Task: estimate the DFT-HSE06 result for ilmenite NaBiO3 (R-3, no. 148).
Answer: calculated band gap 2.6 eV
In experiments on it, the band gap is 2.6 eV.

Q: What does DFT-r2SCAN give for tetragonal strontium hafnium ruthenium oxide Sr2HfRuO6 (I4/m, no. 87)?
A: The DOS within ~0.4 eV of EF is 0.248 states/eV per atom, the spin polarisation in the vicinity of the Fermi level is -99.33 % and the largest single-site spin moment (m_max) is 1.484 μB.

Task: estimate the HSE03 result for the (001) facet of cotunnite-type BaF2 (12.0 Å film).
Answer: E_vac − E_CBM 0.8 eV

Q: What does DFT-r2SCAN give for Mg substituting for Si (site 1 of 8) in Ge2Si4C (Cm) (1 in 16) (remark: doubtful)?
A: The ΔE_sub is 1.7 eV.